First-principles data

monoclinic HfO2 (P21/c), Tc on Hf's site, net spin 0 μB at charge -3 and 1 μB at charge -4, in a metastable form at charge -3 | r2SCAN + one-dimensional multiphonon theory with HSE06 coupling (remark: one charge is never the lowest (negative U); a lower electronic state was found; the repulsion is overstated; such values missed their lab check badly, and real capture can be far faster) | direct multiphonon capture cross-section at 300 K (electron capture at charge -3) 7.7e-22 cm²
alpha-GaN, Mo atom occupying a Ga lattice site, spin-polarized, total moment 1 μB at charge state +2 and 2 μB at charge state +1 | DD-r2SCAN + one-dimensional multiphonon theory with HSE06 coupling (remark: other routes probably dominate; such values missed their lab check badly, and real capture can be far faster) | direct multiphonon capture cross-section at 300 K (electron capture at charge +2) 5.3e-23 cm²
diamond cubic Si (#227), Mg on a lattice site, spin-polarized, total moment 1 μB at charge state -1 and 0 μB at charge state -2 | r2SCAN + one-dimensional multiphonon theory with HSE06 coupling (remark: the carrier changes its orbital on the way; from an extrapolated curve; such values missed their lab check badly, and real capture can be far faster) | direct multiphonon capture cross-section at 300 K (electron capture at charge -1) 6.3e-17 cm²
β-Si3N4 (P63/m), Ge on N's site, on the N site with 3 Si neighbours at a mean 1.74 Å, net spin 1 μB at charge -2 and 0 μB at charge -3 | DD-r2SCAN + one-dimensional multiphonon theory with HSE06 coupling (remark: it has rearranged away from the named sites; one charge is never the lowest (negative U); the repulsion is overstated; such values missed their lab check badly, and real capture can be far faster) | direct multiphonon capture cross-section at 300 K (electron capture at charge -2) 1.5e-19 cm²